Calculated properties

KZnBi in P4/nmm by MS2 (remark: doubtful: it includes the strain energy of another functional's geometry) → formation enthalpy -0.2 eV atom⁻¹
Mo2NbS3Se3 in Cm, monoclinic, nanosheet, 1 layer thick by PBE+D3(BJ) → formation enthalpy -0.8 eV atom⁻¹
ordered Hg0.4Zn0.6S in R3m, rhombohedral by DFT-PBEsol → formation enthalpy -0.5 eV atom⁻¹
ReSTe in R3m, rhombohedral, nanosheet, 1 layer thick by PET-OMAD-S (machine-learned potential) (remark: doubtful: it includes the strain energy of another functional's geometry) → formation enthalpy 0.0 eV atom⁻¹
MoHfAs2 in Imm2, orthorhombic by AM05 (remark: doubtful: it includes the strain energy of another functional's geometry) → formation enthalpy -0.7 eV atom⁻¹
Ge2BiSbS5 in Cm by DFT (r2SCAN) → formation enthalpy -0.2 eV atom⁻¹
L12 Cu3Pd in Pm-3m by PET-OMat-S (machine-learned potential) → formation enthalpy -0.1 eV atom⁻¹
Ti3Sr2BaO9 in P-3m1, trigonal by LAK (remark: doubtful: it includes the strain energy of another functional's geometry) → formation enthalpy -3.5 eV atom⁻¹
W3Ti in C2/m, monoclinic by DFT (r2SCAN) → formation enthalpy -0.1 eV atom⁻¹
Cd4TeSe2S in P-42m by DFT-PBE → formation enthalpy -0.6 eV atom⁻¹
Mg3SeO6 in R-3, rhombohedral by MACE-MPA-0 (machine-learned potential) → formation enthalpy -2.1 eV atom⁻¹
Ge2Sb2Se2TeS2 in Cm, monoclinic by SevenNet-0 (machine-learned potential) → formation enthalpy -0.2 eV atom⁻¹
ZnCoTe2 in P-3m1, trigonal by DFT-PBEsol → formation enthalpy -0.1 eV atom⁻¹
Fe2P-type FeMnP by revTPSS (remark: doubtful: it includes the strain energy of another functional's geometry) → formation enthalpy -0.6 eV atom⁻¹
CuAlSe2 (copper aluminum diselenide) in Amm2, orthorhombic, nanosheet, 1 layer thick by rev-vdW-DF2 → formation enthalpy -0.3 eV atom⁻¹
ordered InTe0.75S0.25 in Pm, monoclinic by PBE+D3(BJ) → formation enthalpy -0.3 eV atom⁻¹